With r²SCAN, we obtain for BaAu2Zn3 [C2/m] a mass density of 9.25 g/cm3, a decomposition energy (negative if stable) of 48 meV per atom, a cohesive energy E_c of 2.66 eV per atom and a DOS(E_F) of 0.33 per eV per atom.
Calculations on La4PdCu3 [Pm] with LDA yield a mass density of 7.71 g/cm3, a decomposition energy (negative if stable) of 7 meV per atom and a DOS(E_F) of 0.88 per eV per atom.
Calculations on KGaTe2 [Fdd2] with r²SCAN yield a mass density of 4.12 g/cm3 and a cohesive energy E_c of 2.87 eV per atom.
Calculations on Cd3Zn12RuSe16 [I-42m] with r2SCANh yield a mass density of 5.41 g/cm3 and a decomposition energy (negative if stable) of 80 meV per atom.
Calculations on MgCdZn2Te4 [I-42m] with r²SCAN yield a mass density of 5.13 g/cm3, a decomposition energy (negative if stable) of 16 meV per atom and a cohesive energy E_c of 2.53 eV per atom.
Calculations on KCuPdSe5 [P21/m] with r2SCAN+rVV10 yield a mass density of 5.20 g/cm3, a decomposition energy (negative if stable) of -14 meV per atom and a cohesive energy E_c of 3.37 eV per atom.
With r2SCAN+rVV10, we obtain for Sc6GaTe3S2 [C2/m] a mass density of 4.99 g/cm3, a decomposition energy (negative if stable) of 44 meV per atom, a cohesive energy E_c of 5.00 eV per atom and a DOS(E_F) of 0.47 per eV per atom.
Calculations on Pt3Sb4Te2 [P31m] with r2SCAN+rVV10 yield a mass density of 10.19 g/cm3, a decomposition energy (negative if stable) of 116 meV per atom, a cohesive energy E_c of 4.22 eV per atom and a DOS(E_F) of 0.38 per eV per atom.